HSE06 on r2SCAN+rVV10 geometries gives a free-standing (001) film of 6 cation layers cut from polar orthorhombic (Pca21) HfO2 (polar axis c, with 2 HCl taken up on each face per 26 Å² cell, faces named by its polarization as cut) (remark: not checked against measurements) a ΔE$_{bulk}$ of the parent phase relative to the m-phase (P21/c) of 72.4 meV per cation.

PBEsol on r2SCAN+rVV10 geometries predicts that a free-standing (112) slab of tetragonal (P42/nmc) ZrO$_{2}$ with 5 cation layers (indexing cell: 3.6 × 3.6 × 5.2 Å, adsorbates: none, symmetry: constrained) (remark: not checked against measurements) has a ΔE$_{bulk}$ of the parent phase relative to the m-phase (P21/c) of 78.7 meV per cation.